{"compound": "AlAu4Cu5(10-1)", "space_group": "P-1", "method": "r²SCAN", "work function Φ [eV]": 4.76}
{"compound": "GeIn4S3(100)", "space_group": "I4/mmm", "method": "r²SCAN", "work function Φ [eV]": 4.22}
{"compound": "Sc5MgGa3", "space_group": "P63/mcm", "system": "(11-22) surface", "method": "r²SCAN", "work function Φ [eV]": 3.67}
{"compound": "InTb5Zn4(105)", "space_group": "P4/mmm", "method": "r²SCAN", "work function Φ [eV]": 3.60}